Calculated properties

PBEsol gives a neutral missing boron atom (4-fold site) in B2NP (P3m1) (pure-element reservoirs, 36-atom supercell) a defect formation energy of 0.49 eV.